Calculated properties

Compound & Space group & Theory & Result \\
\hline
Ba$_5$Sr$_2$Au$_4$ intermetallic & C2/m & r2SCAN & number of electrons in occupied 5p states per Ba atom 6.0; mean energy of the filled barium 5p states measured from the Fermi level -14.51 eV; number of electrons in occupied 5d states per Au atom 9.9; mean energy of the filled gold 5d states measured from the Fermi level -4.71 eV \\
radium strontium cerium oxide (RaSrCe$_2$O$_6$) & P2$_1$/m & r2SCAN & number of electrons in occupied 5d states per Ce atom 1.5; occupied Ce 5d band center relative to the valence band maximum -2.21 eV; number of electrons in occupied 4f states per Ce atom 0.9; occupied Ce 4f band center relative to the valence band maximum -0.93 eV; number of electrons in occupied 2p states per O atom 4.9; occupied O 2p band center relative to the valence band maximum -1.36 eV \\
AuUP$_2$O$_8$ & C2/m & r2SCAN+U & number of electrons in occupied 5d states per Au atom 9.5; occupied Au 5d band center relative to the valence band maximum -0.91 eV; number of electrons in occupied 6d states per U atom 1.6; occupied U 6d band center relative to the valence band maximum -5.47 eV; number of electrons in occupied 5f states per U atom 2.4; occupied U 5f band center relative to the valence band maximum -2.64 eV \\
ScAu$_2$Zn$_2$ intermetallic & P2$_1$/m & r2SCAN & number of electrons in occupied 3d states per Sc atom 2.2; mean energy of the filled scandium 3d states measured from the Fermi level -2.64 eV; number of electrons in occupied 5d states per Au atom 9.7; mean energy of the filled gold 5d states measured from the Fermi level -5.29 eV; number of electrons in occupied 3d states per Zn atom 10; mean energy of the filled zinc 3d states measured from the Fermi level -7.76 eV \\
CsRb2PuCl5 & Immm & r2SCAN+U & number of electrons in occupied 5p states per Cs atom 6.0; occupied Cs 5p band center relative to the valence band maximum -11.58 eV; number of electrons in occupied 4p states per Rb atom 6.0; occupied Rb 4p band center relative to the valence band maximum -13.67 eV; number of electrons in occupied 6d states per Pu atom 1.1; occupied Pu 6d band center relative to the valence band maximum -6.32 eV \\
YNb$_2$Ni$_9$ intermetallic & R-3m & r2SCAN & number of electrons in occupied 4d states per Y atom 2.4; mean energy of the filled yttrium 4d states measured from the Fermi level -2.83 eV; number of electrons in occupied 4d states per Nb atom 4.3; mean energy of the filled niobium 4d states measured from the Fermi level -2.66 eV; number of electrons in occupied 3d states per Ni atom 8.8; mean energy of the filled nickel 3d states measured from the Fermi level -2.16 eV \\
Na3Mn2PuSe6 & C2/m & r2SCAN & number of electrons in occupied 3d states per Mn atom 5.3; mean energy of the filled manganese 3d states measured from the Fermi level -3.28 eV; number of electrons in occupied 6d states per Pu atom 2.4; number of electrons in occupied 5f states per Pu atom 5.1; mean energy of the filled plutonium 5f states measured from the Fermi level -1.47 eV; number of electrons in occupied 4p states per Se atom 4.8 \\
C26H20N6 & P-1 & r2SCAN+rVV10 & number of electrons in occupied 2p states per C atom 2.6; occupied C 2p band center relative to the valence band maximum -6.29 eV; number of electrons in occupied 1s states per H atom 0.6; occupied H 1s band center relative to the valence band maximum -7.39 eV; number of electrons in occupied 2p states per N atom 3.2; occupied N 2p band center relative to the valence band maximum -5.05 eV \\